Computed values

Task: estimate the r2SCAN+rVV10 on rescaled rev-vdW-DF2 geometries result for F substituting for one Nb atom at a depth of 2.2 Å in Nb(110) (F displaced from the lattice site after relaxation) (remark: the same calculation in rev-vdW-DF2 missed its lab check on pure metals).
Answer: energy to replace one niobium atom with fluorine, referred to gaseous HF less half a molecule of H2 and to solid niobium 1.79 eV and solute segregation energy (zero at the corresponding site 4.6 Å deep, negative where this site is more stable) 0.19 eV

Task: estimate the RPBE on rescaled rev-vdW-DF2 geometries result for Ni/Si-terminated NiSi(111) with one Si atom 4.9 Å below the surface replaced by Al (b < a < c setting) (remark: the same calculation in rev-vdW-DF2 missed its lab check on pure metals).
Answer: Al_Si defect formation energy with chemical potentials from solid Al and solid Si -0.10 eV

Task: estimate the RPBE on rescaled rev-vdW-DF2 geometries result for one Br-for-Si substitution 3.1 Å deep in PtSi(011) with Si termination (b < a < c setting) (remark: the same calculation in rev-vdW-DF2 missed its lab check on pure metals).
Answer: energy to replace one silicon atom with bromine, referred to gaseous HBr less half a molecule of H2 and to solid silicon 3.84 eV and solute segregation energy (zero at the corresponding site 5.1 Å deep, negative where this site is more stable) 0.19 eV

Q: What does BEEF-vdW on rescaled rev-vdW-DF2 geometries give for Zn_Si in RhSi(011) (MnP type, Si termination, depth 2.6 Å) (b < a < c setting) (remark: the same calculation in rev-vdW-DF2 missed its lab check on pure metals)?
A: The Zn_Si defect formation energy with chemical potentials from solid Zn and solid Si is 1.41 eV and the solute segregation energy (zero at the corresponding site 4.2 Å deep, negative where this site is more stable) is -0.02 eV.

Task: estimate the BEEF-vdW on rescaled rev-vdW-DF2 geometries result for P in place of one Rh atom 1.2 Å below the Rh(110) surface (P relaxes off the site) (remark: the same calculation in rev-vdW-DF2 missed its lab check on pure metals).
Answer: E_form(P_Rh) with respect to PH3(g) − 3/2 H2(g) and solid Rh -1.60 eV and solute segregation energy (zero at the corresponding site 5.2 Å deep, negative where this site is more stable) -1.14 eV

Q: What does RPBE on rescaled rev-vdW-DF2 geometries give for a single F-for-Co substitution 4.3 Å under the mixed Co–Si termination of CoSi(100) (remark: the same calculation in rev-vdW-DF2 missed its lab check on pure metals; the clean slab may be magnetic)?
A: The substitution energy with F referenced to HF(g) − ½ H2(g) and Co to ferromagnetic bulk Co is 4.15 eV.

Q: What does RPBE on rescaled rev-vdW-DF2 geometries give for Ti in place of one Al atom 2.1 Å below the Al/Co-terminated CoAl(110) surface (remark: the same calculation in rev-vdW-DF2 missed its lab check on pure metals)?
A: The Ti_Al defect formation energy with chemical potentials from solid Ti and solid Al is -0.21 eV and the solute segregation energy (zero at the corresponding site 4.1 Å deep, negative where this site is more stable) is -0.20 eV.

Task: estimate the rev-vdW-DF2 result for Zn replacing one Si atom in the outermost atomic layer of the Si-terminated (112) surface of tetragonal MoSi2 (remark: this method missed its lab check on pure metals).
Answer: Zn_Si defect formation energy with chemical potentials from solid Zn and solid Si 0.08 eV and solute segregation energy (zero at the corresponding site 4.4 Å deep, negative where this site is more stable) -1.11 eV

Q: What does RPBE on rescaled rev-vdW-DF2 geometries give for Ni in place of one Ru atom in the top plane of the Ru(10-10) surface (remark: the same calculation in rev-vdW-DF2 missed its lab check on pure metals)?
A: The energy of substituting an atom from ferromagnetic solid nickel for ruthenium, with the removed atom going to solid ruthenium is -0.33 eV and the solute segregation energy (zero at the corresponding site 4.6 Å deep, negative where this site is more stable) is -0.61 eV.

Q: What does r2SCAN+rVV10 on rescaled rev-vdW-DF2 geometries give for Mo occupying a single Si vacancy 3.1 Å below the δ-Ni2Si(100) surface with Ni termination (b < a < c setting) (remark: the same calculation in rev-vdW-DF2 missed its lab check on pure metals; the clean slab may be magnetic)?
A: The Mo_Si defect formation energy with chemical potentials from solid Mo and solid Si is 3.01 eV.

Task: estimate the r2SCAN+rVV10 on rescaled rev-vdW-DF2 geometries result for Mo substituting for one Ir atom at a depth of 1.8 Å in Ir(100) (remark: the same calculation in rev-vdW-DF2 missed its lab check on pure metals; the real surface reconstructs, unlike this one).
Answer: Mo_Ir defect formation energy with chemical potentials from solid Mo and solid Ir -1.47 eV and solute segregation energy (zero at the corresponding site 3.8 Å deep, negative where this site is more stable) -0.48 eV

Task: estimate the rev-vdW-DF2 result for the Br_Si defect in the topmost plane of the Si-terminated (021) surface of ZrSi2 (axes c < a < b, Br relaxes off the site) (remark: this method missed its lab check on pure metals).
Answer: energy to replace one silicon atom with bromine, referred to gaseous HBr less half a molecule of H2 and to solid silicon -1.97 eV and solute segregation energy (zero at the corresponding site 5.6 Å deep, negative where this site is more stable) -4.21 eV